{"formula": "O3 on Ru(0001) precovered with 0.25 ML O in hcp sites, (2×2) cell", "case": "molecularly adsorbed at 0.99 per nm²", "xc": "r2SCAN+rVV10", "remark": "a lower site may have been missed; at best metastable, as a reacted form is lower in r2SCAN+rVV10", "shortest bond from adsorbate O to surface Ru [Å]": 1.95, "largest change in O-O bond length on adsorption [Å]": 0.215}